{"compound": "CaGa4Se7", "space_group": "Pmn21", "method": "r2SCAN+rVV10", "nearest neighbours (Ga–Se) [Å]": 2.37, "nearest neighbours (Ca–Se) [Å]": 2.89}
{"compound": "NiMnFeTe3", "space_group": "P21/m", "method": "r2SCAN+rVV10", "nearest neighbours (Ni–Te) [Å]": 2.50, "nearest neighbours (Fe–Te) [Å]": 2.60, "nearest neighbours (Ni–Mn) [Å]": 2.68}
{"compound": "IrAsS4", "space_group": "C2/m, no. 12", "method": "r2SCAN+rVV10", "nearest neighbours (As–S) [Å]": 2.35, "nearest neighbours (Ir–S) [Å]": 2.35}
{"compound": "K3TbSi3O8(OH)2", "space_group": "Pnma", "method": "r²SCAN", "nearest neighbours (H–O) [Å]": 1.00, "nearest neighbours (Si–O) [Å]": 1.60, "nearest neighbours (Tb–O) [Å]": 2.23, "nearest neighbours (K–O) [Å]": 2.64}
{"compound": "Ba6RhAg3", "space_group": "P21/c, no. 14", "method": "r²SCAN", "nearest neighbours (Ba–Rh) [Å]": 3.02, "nearest neighbours (Ba–Ag) [Å]": 3.32}
{"compound": "Zr4Cu2C", "space_group": "Fd-3m, no. 227", "method": "r²SCAN", "nearest neighbours (Zr–C) [Å]": 2.30, "nearest neighbours (Zr–Cu) [Å]": 2.67}
{"compound": "Mg3Zn8Ga", "space_group": "R3m", "method": "r²SCAN", "nearest neighbours (Zn–Zn) [Å]": 2.56, "nearest neighbours (Mg–Zn) [Å]": 2.99, "nearest neighbours (Zn–Ga) [Å]": 2.99}
{"compound": "FeGa2GeO6", "space_group": "C2/c, no. 15", "method": "r2SCAN+U", "nearest neighbours (Ga–O) [Å]": 1.81, "nearest neighbours (Ge–O) [Å]": 1.85, "nearest neighbours (Fe–O) [Å]": 2.07}
{"compound": "CaCu4Zn8", "space_group": "I4/mmm, no. 139", "method": "r²SCAN", "nearest neighbours (Cu–Cu) [Å]": 2.47, "nearest neighbours (Cu–Zn) [Å]": 2.51, "nearest neighbours (Zn–Zn) [Å]": 2.61, "nearest neighbours (Ca–Zn) [Å]": 3.05}
{"compound": "ThPd6Hg", "space_group": "P4/mmm", "method": "r²SCAN", "nearest neighbours (Pd–Hg) [Å]": 2.87, "nearest neighbours (Pd–Pd) [Å]": 2.87, "nearest neighbours (Th–Pd) [Å]": 2.92}
{"compound": "NbFe2Pd", "space_group": "P4/mmm", "method": "r²SCAN", "nearest neighbours (Fe–Pd) [Å]": 2.68, "nearest neighbours (Nb–Fe) [Å]": 2.68}
{"compound": "Cd3PuO6", "space_group": "P-1, no. 2", "method": "r2SCAN+U", "nearest neighbours (Pu–O) [Å]": 1.92, "nearest neighbours (Cd–O) [Å]": 2.20}
{"compound": "CsCe2CuTe4", "space_group": "Cmcm, no. 63", "method": "r2SCAN+rVV10", "nearest neighbours (Cu–Te) [Å]": 2.64, "nearest neighbours (Ce–Te) [Å]": 3.11, "nearest neighbours (Cs–Te) [Å]": 3.68}
{"compound": "CrPt12Al3", "space_group": "P4/mmm", "method": "r²SCAN", "nearest neighbours (Pt–Al) [Å]": 2.74, "nearest neighbours (Cr–Pt) [Å]": 2.75, "nearest neighbours (Pt–Pt) [Å]": 2.75}
{"compound": "YbCoGeH", "space_group": "P4/nmm, no. 129", "method": "r²SCAN", "nearest neighbours (Yb–H) [Å]": 2.25, "nearest neighbours (Co–Ge) [Å]": 2.31}
{"compound": "CaRh3Si7", "space_group": "R-3c, no. 167", "method": "r²SCAN", "nearest neighbours (Rh–Si) [Å]": 2.43, "nearest neighbours (Ca–Rh) [Å]": 3.07}
{"compound": "ZnIn2VO6", "space_group": "P1, no. 1", "method": "r2SCAN+U", "nearest neighbours (V–O) [Å]": 1.76, "nearest neighbours (Zn–O) [Å]": 1.97, "nearest neighbours (In–O) [Å]": 2.08}
{"compound": "C15H14O2S", "space_group": "P-1, no. 2", "method": "r2SCAN+rVV10", "nearest neighbours (H–O) [Å]": 0.99, "nearest neighbours (C–H) [Å]": 1.08, "nearest neighbours (C–O) [Å]": 1.24, "nearest neighbours (C–C) [Å]": 1.35, "nearest neighbours (C–S) [Å]": 1.71}
{"compound": "La2RhIrGe4", "space_group": "Amm2, no. 38", "method": "r²SCAN", "nearest neighbours (Ir–Ge) [Å]": 2.41, "nearest neighbours (Rh–Ge) [Å]": 2.41, "nearest neighbours (La–Ge) [Å]": 3.27}
{"compound": "CuCr2WO8", "space_group": "Cmmm, no. 65", "method": "r2SCAN+U", "nearest neighbours (Cr–O) [Å]": 1.87, "nearest neighbours (W–O) [Å]": 1.90, "nearest neighbours (Cu–O) [Å]": 1.99}
{"compound": "wolframite-type MgMoO4", "space_group": "P2/c, no. 13", "method": "r²SCAN", "nearest neighbours (Mo–O) [Å]": 1.78, "nearest neighbours (Mg–O) [Å]": 2.04}
{"compound": "Ba5Zn2(BO3)4F2", "space_group": "C2/c, no. 15", "method": "r²SCAN", "nearest neighbours (B–O) [Å]": 1.37, "nearest neighbours (Zn–O) [Å]": 1.91, "nearest neighbours (Ba–F) [Å]": 2.60, "nearest neighbours (Ba–O) [Å]": 2.68}
{"compound": "Ba2FeWO6", "space_group": "R-3m, no. 166", "method": "r2SCAN+U", "nearest neighbours (W–O) [Å]": 1.92, "nearest neighbours (Fe–O) [Å]": 2.05, "nearest neighbours (Ba–O) [Å]": 2.82}
{"compound": "Rb2CrSnF6", "space_group": "C2/m, no. 12", "method": "r2SCAN+U", "nearest neighbours (Cr–F) [Å]": 2.00, "nearest neighbours (Sn–F) [Å]": 2.32, "nearest neighbours (Rb–F) [Å]": 2.88}